First-principles data

We ran r2SCAN meta-GGA on the (101) surface of Ga2Sn2Bi (I4/mmm) (3.8 Å film) and found that its surface formation energy is 0.5 J m⁻².
When a (0 1 0)-oriented surface of BaInPd (C2/m) (9.5 Å thick layer) is calculated with DFT-LDA, the DOS within ~0.2 eV of EF is 0.653 states/eV per atom.
When AgAl4Ba2Mg (C2/m) is calculated with DFT (PBEsol), the theoretical band-gap energy is 0.0 eV.
When Ti on the Lu site in La2LuO6Y (P21/c) (1 of 4 replaced) is calculated with r2SCAN meta-GGA, the energy of substitution is 1.9 eV.
We ran r2SCAN meta-GGA on the (100) surface of Co3Ga (I4/mmm) (3.6 Å film) and found that its work function is 4.4 eV.
When Ni5Pd2PtSi4 (Pm) is calculated with optB86b-vdW, the DOS within ~0.4 eV of EF is 0.269 states/eV per atom.
When a neutral Ni antisite on the Cu site in AgCu2Ni (P4/mmm) (supercell size: 32 atoms, reference: pure elements) is calculated with DFT (PBEsol), the formation enthalpy is 0.3 eV.
When a neutral vacancy on the Ga sublattice in FeGaMn2 (Fm-3m) (supercell size: 32 atoms, reference: pure elements) is calculated with r2SCAN meta-GGA (remark: doubtful), the formation enthalpy is 3.3 eV.
We ran r2SCAN meta-GGA on a (1 1 0)-oriented surface of TiVZn4 (P4/mmm) (5.8 Å thick layer) (remark: doubtful: the cells may be in different spin or electronic states, so their differences needn't come from the stated change) and found that its DOS within ~0.2 eV of EF is 0.818 states/eV per atom.
We ran r2SCAN meta-GGA on a neutral La vacancy (16-fold site) in La4SbN2 (P21/m) (28-atom cell) and found that its maximum change in position of a host atom is 0.376 angstrom.
We ran HISS on a (0 0 1)-oriented surface of RbSb (P212121) (12.7 Å thick layer) and found that its conduction band minimum below the vacuum level is 1.1 eV.
We ran HSE06 hybrid DFT on a (11-20)-oriented surface of Pb3Se5Sn2 (R-3m) (4.3 Å thick layer) and found that its conduction band minimum below the vacuum level is 3.2 eV.
We ran SOGGA on Cs2NiCl5 (I4mm) and found that its net magnetization is 0.1 μB per atom.
We ran DFT (PBEsol) on B on the Ge site in AgF6GeTl (F-43m) (1 of 4 replaced) and found that its lattice parameter a is 8.301 angstrom, its average of the 6 shortest interatomic distances from the doping site is 1.643 angstrom and its per-atom volume change ΔV/V0 is -5.665 %.
We ran AM05 on a neutral vacancy on the In sublattice (5-fold site) in BaIn3Mg (I4mm) (periodic cell with 25 atoms) and found that its DOS within ~0.4 eV of EF is 0.453 states/eV per atom.
When PdIn (P213) is calculated with r2SCAN meta-GGA (remark: doubtful), the DOS within ~0.2 eV of EF is 0.273 states/eV per atom.